Within DFT-r2SCAN, the neutral point defect V<sub>Ta</sub> (site 2 of 3) in Ta<sub>10</sub>Ga<sub>6</sub>C [No. 162] (34-site supercell, all Δμ = 0 relative to the elemental phases) is found to have an E<sub>form</sub> of 1.77 eV.
Within PET-OMat-S (machine-learned potential), the neutral point defect V<sub>Zr</sub> (site 1 of 2) in Zr<sub>2</sub>GaN [No. 160] (28-site supercell, all Δμ = 0 relative to the elemental phases) is found to have an E<sub>form</sub> of 3.21 eV.